First-principles data

With r²SCAN, we obtain for BaSr7Si16 (#6) a mean interatomic distance between barium and its 9 nearest neighbouring atoms of 3.387 Å and a mean interatomic distance between strontium and its 9 nearest neighbouring atoms of 3.358 Å.
With r²SCAN, we obtain for Ba2Ag2S2Se (#12) a mean interatomic distance between barium and its 9 nearest neighbouring atoms of 3.368 Å.